First-principles data

[r2SCAN+D3(BJ)] C6H10O3 [P32], at 8 GPa: wavenumber of the lowest-lying optical phonon at the Brillouin zone centre (negative if imaginary) = 63.12 cm-1
[rVV10] C6Al2Cl10N2S4 [P-1], at 1.5 GPa: wavenumber of the lowest-lying optical phonon at the Brillouin zone centre (negative if imaginary) = 36.27 cm-1